First-principles data

orthorhombic OsS<sub>2</sub> (100) (space group Pnnm), 4.5 Å thin film by PBE (remark: doubtful: it includes the strain energy of another functional's geometry) => surface energy 2.13 J/m²
rutile HfO<sub>2</sub> (001) (space group P4<sub>2</sub>/mnm), 4.8 Å thin film by PBEsol => surface energy 2.44 J/m²